Simulation summary

At the SOGGA level, Hg3MgZn3Se7 (space group P1) (remark: doubtful: it includes the strain energy of another functional's geometry) shows an enthalpy of mixing ΔH_mix from the R3 end members Hg₃Zn₄Se₇ and Hg₃Mg₄Se₇ of 1.804 meV/atom. At the SOGGA level, rhombohedral ZnMg₃Hg₃Se₇ (space group R3) (remark: doubtful: it includes the strain energy of another functional's geometry) shows an enthalpy of mixing ΔH_mix from the R3 end members Hg₃Zn₄Se₇ and Hg₃Mg₄Se₇ of 1.692 meV/atom.